amorphous Al2SiO5, reaction Si-O + H2 → Si-H + H-O of one molecule with one Si-O bond, at one 1.57 Å bond picked for a low transition state, with the attacked Si bonded to 4 O, and the leaving O to 1 Si and 1 Al at an angle of 121° to the bond by transition-state theory on r2SCAN+rVV10 (remark: not checked against measurements; a learned potential made the glass; other bonds change too; the attacked bond doesn't fully break; no tunnelling or back reaction) => log10 of the prefactor in s⁻¹ (including the zero-point term, 25 °C) 12.4, log10 of the prefactor in s⁻¹ (including the zero-point term, 400 °C) 12.2, log10 of the prefactor in s⁻¹ (including the zero-point term, 900 °C) 12.1
reaction Hf(CH3NCH2)(N(CH3)2)2(Cp)* → Hf(N(CH3)2)2(Cp)* + CH3NCH2* on Si-terminated HfSi(210) (axes b < c < a) by RPBE//rev-vdW-DF2 (remark: no saddle was found on the path) => energy of the proposed path's top above the adsorbed reactant 0.11 eV
Si:Mg (Fd-3m, [Mg] = 7.7×10²⁰ cm⁻³, 1.56% of Si sites), periodic array of neutral dopants, at the undoped r2SCAN lattice, no spin-orbit coupling by HSE06 on r2SCAN geometries (remark: not checked against measurements; its carriers are neither clearly free nor bound) => shift of the conduction band edge on doping (aligned at the host's cores) 0.063 eV, spectral weight kept by the conduction band edge 96 %, share of the conduction band edge on Mg 0.6 %, spin splitting of the conduction band edge (minority minus majority) 0.017 eV
amorphous In-Ga-Zn-O (In:Ga:Zn = 1:2:1), O atom (bonded to 1 In, 1 Ga and 1 Zn at 1.84 to 2.07 Å), defect-free, quenched sample 6 by LAK on r2SCAN geometries (remark: such values missed their lab check; a learned potential made the glass) => quadrupole coupling C_Q of ¹⁷O 4.38 MHz